r2SCAN+rVV10 gives Mg-substituted polar orthorhombic ZrO2 with Mg on 3.12% of cation sites and 1.56% of the O sites vacant to compensate it ((111) film at 0% biaxial strain, one quasi-random Zr31MgO63 cell, lowest unconstrained path found for polarization reversal in 32 formula units) (remark: not checked against measurements; its saddle is one of uniform reversal) a switching barrier E_b of 28.6 meV per formula unit.
LDA gives Ca-substituted polar orthorhombic HfO2 with Ca on 3.12% of cation sites and 1.56% of the O sites vacant to compensate it ((111) film at -3% biaxial strain, one quasi-random Hf31CaO63 cell, uniform polarization reversal with oxygen crossing the cation planes, through Pbcm) (remark: not checked against measurements) a switching barrier E_b of 134.5 meV per formula unit, a reaction energy of polarization switching, E_final − E_initial, without dopant rearrangement of 0.7 meV per formula unit and a switched charge density along c divided by two (P_s) of 64.5 μC cm⁻².
r2SCAN+rVV10 gives polar orthorhombic (Pca21) ZrO2 with Lu on 6.25% of the cation sites and Nb on 6.25% of the cation sites (stress-free, one quasi-random Zr28Lu2Nb2O64 cell, lowest unconstrained path found for polarization reversal in 32 formula units) (remark: not checked against measurements; its saddle is one of uniform reversal) a switching barrier E_b of 33.2 meV per formula unit.
r2SCAN gives polar orthorhombic (Pca21) HfO2 with La on 12.5% of the cation sites and Mo on 6.25% of the cation sites (stress-free, one quasi-random Hf26La4Mo2O64 cell, uniform polarization reversal with the polar and spacer layers swapping roles) (remark: not checked against measurements) a switching barrier E_b of 19.9 meV per formula unit, a reaction energy of polarization switching, E_final − E_initial, without dopant rearrangement of 16.0 meV per formula unit and a switched charge density along c divided by two (P_s) of 40.7 μC cm⁻².
r2SCAN gives orthorhombic Pca2_1 ZrO2 with La and Si on 6.25% and 3.12% of the cation sites and compensating V_O on 1.56% of the O sites (stress-free, one quasi-random Zr29La2SiO63 cell, uniform polarization reversal with oxygen crossing the cation planes, through Pbcm) (remark: not checked against measurements) a switching barrier E_b of 131.4 meV per formula unit, a reaction energy of polarization switching, E_final − E_initial, without dopant rearrangement of 22.5 meV per formula unit and a switched charge density along c divided by two (P_s) of 75.1 μC cm⁻².
PBEsol predicts that polar orthorhombic (Pca21) Hf0.5Zr0.5O2 with La on 12.5% of the cation sites and Ta on 12.5% of the cation sites (stress-free, one quasi-random Hf12Zr12La4Ta4O64 cell, uniform polarization reversal with the polar and spacer layers swapping roles) (remark: not checked against measurements; the polar phase is strongly distorted; the saddle didn't fully converge) has a switching barrier E_b of 17.0 meV per formula unit.
r2SCAN+rVV10 gives wurtzite AlN with Sc on 16.7% of the cation sites ((0001) film at -1% biaxial strain, one quasi-random Al40Sc8N48 cell, lowest unconstrained path found for polarization reversal in 48 formula units) (remark: not checked against measurements) a switching barrier E_b of 83.2 meV per formula unit.
HSE06 on r2SCAN+rVV10 geometries predicts that polar o-phase ZrO2 with Si on 6.25% of cation sites, the dopants occupying neighbouring cation planes one after another, perpendicular to the Pca2_1 c axis (stress-free, Zr30Si2O64 cell, lowest unconstrained path found for polarization reversal in 32 formula units) (remark: not checked against measurements; the path passes a structure below both polar states) has a switching barrier E_b of 0.4 meV per formula unit.
r2SCAN gives polar orthorhombic (Pca21) Hf0.5Zr0.5O2 with In on 3.12% of the cation sites and Ta on 3.12% of the cation sites (stress-free, one quasi-random Hf15Zr15InTaO64 cell, uniform polarization reversal through the tetragonal structure) (remark: not checked against measurements) a switching barrier E_b of 59.8 meV per formula unit, a reaction energy of polarization switching, E_final − E_initial, without dopant rearrangement of -0.2 meV per formula unit and a switched charge density along c divided by two (P_s) of 51.6 μC cm⁻².
PBEsol predicts that wurtzite-structure Al0.67Sc0.33N with 16.7% of its cation sites occupied by La ((0001) film at -1% biaxial strain, one quasi-random Al24Sc16La8N48 cell, lowest unconstrained path found for polarization reversal in 48 formula units) (remark: not checked against measurements) has a switching barrier E_b of 33.1 meV per formula unit.
PBEsol predicts that orthorhombic Pca2₁ ZrO2 with Ge on 12.5% of cation sites, the dopants ordered in consecutive neighbouring cation planes perpendicular to the polar phase's a axis (stress-free, Zr28Ge4O64 cell, uniform polarization reversal through the tetragonal structure) (remark: not checked against measurements) has a switching barrier E_b of 40.9 meV per formula unit, a reaction energy of polarization switching, E_final − E_initial, without dopant rearrangement of 1.9 meV per formula unit and a switched charge density along c divided by two (P_s) of 38.4 μC cm⁻².
r2SCAN+rVV10 gives Ga-substituted polar orthorhombic Hf0.5Zr0.5O2 with Ga on 6.25% of cation sites and 1.56% of the O sites vacant to compensate it ((001) film at +1% biaxial strain, one quasi-random Hf15Zr15Ga2O63 cell, uniform polarization reversal with the polar and spacer layers swapping roles) (remark: not checked against measurements) a switching barrier E_b of 26.3 meV per formula unit, a reaction energy of polarization switching, E_final − E_initial, without dopant rearrangement of 17.3 meV per formula unit and a switched charge density along c divided by two (P_s) of 41.6 μC cm⁻².
LDA predicts that Pca21 Sr:ZrO2 (6.25% Sr on the cation sublattice, 3.12% compensating V_O on the O sublattice, dopants filling adjacent (001) cation planes in sequence) (stress-free, Zr30Sr2O62 cell, lowest unconstrained path found for polarization reversal in 32 formula units) (remark: not checked against measurements) has a switching barrier E_b of 53.4 meV per formula unit.
r2SCAN gives wurtzite-structure GaN with 16.7% of its cation sites occupied by Lu (stress-free, one quasi-random Ga40Lu8N48 cell, uniform polarization reversal through the layered hexagonal structure) (remark: not checked against measurements) a switching barrier E_b of 360.3 meV per formula unit, a reaction energy of polarization switching, E_final − E_initial, without dopant rearrangement of 1.5 meV per formula unit and a switched charge density along c divided by two (P_s) of 122.7 μC cm⁻².
PBEsol gives Ti-alloyed polar Pca2₁ HfO2 with Ti on 6.25% of cation sites ((111) film at -1% biaxial strain, one quasi-random Hf30Ti2O64 cell, uniform polarization reversal through the tetragonal structure) (remark: not checked against measurements; the tetragonal structure is distorted) a switching barrier E_b of 71.8 meV per formula unit, a reaction energy of polarization switching, E_final − E_initial, without dopant rearrangement of 0.2 meV per formula unit and a switched charge density along c divided by two (P_s) of 56.9 μC cm⁻².
HSE06 on r2SCAN+rVV10 geometries predicts that Ce-alloyed polar Pca2₁ HfO2 with Ce on 6.25% of cation sites ((111) film at -3% biaxial strain, one quasi-random Hf30Ce2O64 cell, uniform polarization reversal through the tetragonal structure) (remark: not checked against measurements) has a switching barrier E_b of 30.0 meV per formula unit.